Simulation summary

| Crystal | Space group | System | Method | Remark | Result |
|---|---|---|---|---|---|
| Pd2Si (palladium silicide) | P-62m | Fe2P-type phase, stretched in the [10-10] direction under uniaxial stress conditions | DFT-r2SCAN | past the first instability in r2SCAN | transverse strain perpendicular to the loading direction and to [-12-10] at 5% tensile strain -3.0 %; transverse strain perpendicular to the loading direction and to [-12-10] at 7.5% tensile strain -5.2 %; transverse strain perpendicular to the loading direction and to [-12-10] at 10% tensile strain -7.4 %; transverse strain perpendicular to the loading direction and to [-12-10] at 12.5% tensile strain -10.2 %; transverse strain perpendicular to the loading direction and to [-12-10] at 15% tensile strain -12.4 %; transverse strain perpendicular to the loading direction and to [-12-10] at 17.5% tensile strain -13.9 % |
| Cu (copper) | Fm-3m | ordered alloy with Ni substituting for 1 of 16 Cu atoms, Cu15Ni (neutral, Im-3m), loaded in tension along [110] with the transverse and shear stresses relaxed | DFT-r2SCAN | - | transverse strain perpendicular to the loading direction and to [001] at 10% tensile strain 2.5 % |
| Nb (niobium) | Im-3m | under [111] uniaxial tensile stress | DFT-r2SCAN | - | lateral strain in the [1-10] direction at 10% elongation -3.9 %; lateral strain in the [1-10] direction at 12.5% elongation -4.5 %; lateral strain in the [1-10] direction at 15% elongation -5.0 %; lateral strain in the [1-10] direction at 17.5% elongation -5.5 %; lateral strain in the [1-10] direction at 20% elongation -6.0 %; lateral strain in the [1-10] direction at 22.5% elongation -6.4 % |
| W | Im-3m | ordered alloy with Zn on 1 of 16 W sites, neutral W15Zn cell of symmetry Pm-3m, in tension along [100], other stresses relaxed | DFT-r2SCAN | - | transverse strain perpendicular to the loading direction and to [010] at 15% tensile strain -4.8 %; transverse strain perpendicular to the loading direction and to [010] at 16.2% tensile strain -5.3 %; transverse strain perpendicular to the loading direction and to [010] at 17.5% tensile strain -5.9 % |
| PtAl2 (platinum dialuminide) | Fm-3m | C1 (fluorite) structure, pulled along [100] with a hydrostatic tensile preload held at 2 GPa, other stresses relaxed, stress and strain net of the preload | DFT-r2SCAN | - | transverse strain perpendicular to the loading direction and to [010] at 1% tensile strain -0.4 %; transverse strain perpendicular to the loading direction and to [010] at 2.5% tensile strain -0.9 %; transverse strain perpendicular to the loading direction and to [010] at 5% tensile strain -1.9 %; transverse strain perpendicular to the loading direction and to [010] at 7.5% tensile strain -2.8 % |
| ZrAl3 (zirconium trialuminide) | I4/mmm | D0₂₃ type, tensile loading in the [001] direction under uniaxial stress | DFT-r2SCAN | - | transverse strain perpendicular to the loading direction and to [100] at 1% tensile strain -0.2 %; transverse strain perpendicular to the loading direction and to [100] at 2.5% tensile strain -0.4 %; transverse strain perpendicular to the loading direction and to [100] at 5% tensile strain -0.7 %; transverse strain perpendicular to the loading direction and to [100] at 7.5% tensile strain -0.9 %; transverse strain perpendicular to the loading direction and to [100] at 10% tensile strain -1.1 %; transverse strain perpendicular to the loading direction and to [100] at 12.5% tensile strain -1.3 % |
| GaSb (gallium antimonide) | F-43m | under uniaxial compression along [100], all other stress components relaxed | DFT-r2SCAN | - | lateral strain in the [010] direction at 12% axial compression 4.4 %; lateral strain in the [010] direction at 14% axial compression 5.4 %; lateral strain in the [010] direction at 16% axial compression 6.3 %; lateral strain in the [010] direction at 18% axial compression 7.3 %; lateral strain in the [010] direction at 20% axial compression 8.3 % |
| Ru2Al3 | I4/mmm | Os2Al3-type structure, in tension along [110], other stresses relaxed | DFT-r2SCAN | - | transverse strain perpendicular to the loading direction and to [001] at 1% tensile strain -0.2 %; transverse strain perpendicular to the loading direction and to [001] at 2.5% tensile strain -0.4 %; transverse strain perpendicular to the loading direction and to [001] at 5% tensile strain -0.8 %; transverse strain perpendicular to the loading direction and to [001] at 7.5% tensile strain -1.1 % |
| CdS (cadmium sulfide) | P6_3mc | hexagonal wurtzite, tensile loading parallel to [10-10], cell otherwise free to deform | DFT-r2SCAN | - | lateral strain in the [-12-10] direction at 1% elongation -0.5 %; lateral strain in the [-12-10] direction at 2.5% elongation -1.2 %; lateral strain in the [-12-10] direction at 5% elongation -2.2 %; lateral strain in the [-12-10] direction at 7.5% elongation -3.1 %; lateral strain in the [-12-10] direction at 10% elongation -3.9 %; lateral strain in the [-12-10] direction at 12.5% elongation -4.5 % |
| CuPd | Pm-3m | in tension along [100], other stresses relaxed | DFT-r2SCAN | past the first instability in r2SCAN | lateral strain in the [010] direction at 7.5% elongation -3.3 %; lateral strain in the [010] direction at 8.8% elongation -3.9 %; lateral strain in the [010] direction at 10% elongation -4.4 % |
| LiF (lithium fluoride) | Fm-3m | under [100] uniaxial tensile stress | DFT-r2SCAN | past the first instability in r2SCAN | lateral strain in the [010] direction at 10% elongation -2.0 %; lateral strain in the [010] direction at 12.5% elongation -2.4 %; lateral strain in the [010] direction at 15% elongation -2.7 %; lateral strain in the [010] direction at 17.5% elongation -3.0 %; lateral strain in the [010] direction at 20% elongation -3.2 %; lateral strain in the [010] direction at 22.5% elongation -3.4 % |
| Ru | P63/mmc | ordered alloy with Co on 1 of 16 Ru sites, neutral Ru15Co cell of symmetry P-6m2, in tension along [0001], other stresses relaxed | DFT-r2SCAN | - | lateral strain in the [2-1-10] direction at 1% elongation -0.2 %; lateral strain in the [2-1-10] direction at 2.5% elongation -0.5 %; lateral strain in the [2-1-10] direction at 5% elongation -0.9 %; lateral strain in the [2-1-10] direction at 7.5% elongation -1.3 %; lateral strain in the [2-1-10] direction at 8.8% elongation -1.5 %; lateral strain in the [2-1-10] direction at 9.3% elongation -1.6 % |
| Mo3Si (trimolybdenum silicide) | Pm-3n | Cr3Si-type phase, stretched in the [100] direction under uniaxial stress conditions | DFT-r2SCAN | past the first instability in r2SCAN | transverse strain perpendicular to the loading direction and to [010] at 35% tensile strain -5.5 %; transverse strain perpendicular to the loading direction and to [010] at 37.5% tensile strain -5.7 % |
| Si3N4 (silicon nitride) | P31c | α-Si3N4 prototype, [10-10] tension, other five stress components relaxed | DFT-r2SCAN | - | transverse strain perpendicular to the loading direction and to [1-210] at 15% tensile strain -2.2 %; transverse strain perpendicular to the loading direction and to [1-210] at 17.5% tensile strain -2.5 %; transverse strain perpendicular to the loading direction and to [1-210] at 18.8% tensile strain -2.7 % |
| TiN (titanium nitride) | Fm-3m | ordered alloy with Mo substituting for 1 of 8 Ti atoms, neutral Ti7MoN8 cell of symmetry Fm-3m, in tension along [100], other stresses relaxed | DFT-r2SCAN | - | lateral strain in the [010] direction at 15% elongation -2.2 %; lateral strain in the [010] direction at 17.5% elongation -2.5 % |
| RuSi (ruthenium monosilicide) | Pm-3m | under [211] uniaxial tensile stress | DFT-r2SCAN | past the first instability in r2SCAN | lateral strain in the [01-1] direction at 7.5% elongation -1.9 %; lateral strain in the [01-1] direction at 10% elongation -2.6 %; lateral strain in the [01-1] direction at 12.5% elongation -3.4 %; lateral strain in the [01-1] direction at 15% elongation -4.2 %; lateral strain in the [01-1] direction at 17.5% elongation -4.9 %; lateral strain in the [01-1] direction at 20% elongation -5.6 % |